First-principles data

r2SCAN+rVV10 gives a surface Al atom (bonded to 3 O, and to Cl of the adsorbate; 0.4 Å above the adsorbate-free surface's top heavy atom) beside reacted Si2Cl6 (split into Cl5Si2 (on Al and O) and Cl (on Al)) on bare α-Al2O3(0001) (coverage 0.73 per nm²) (remark: other products may be lower) an Al-O bond length (min) of 1.70 Å, a maximum bond distance r_max(Al–O) of 1.84 Å and an interatomic distance of the Al-Cl bond (substrate to adsorbate) of 2.26 Å.